Task: estimate the r²SCAN result for a Ga atom (bonded to 4 O; 2.84 Å from the defect) at interstitial H (charge +1; as a hydroxyl; nearest metals In at 2.6 Å, In at 2.6 Å, In at 2.7 Å, Ga at 2.8 Å and Ga at 2.8 Å) in amorphous InGaZnO4 of low density (5.53 g/cm³) (remark: such values missed their lab check; a learned potential made the glass; includes a lasting rearrangement of the glass).
Answer: C_Q (e²qQ/h) of ⁷¹Ga -9.9 MHz and quadrupole asymmetry parameter η 0.43